Bi4Se5S (No. 12) was studied in r2SCAN+rVV10, where its formation energy from the elements equals -0.35 eV per atom.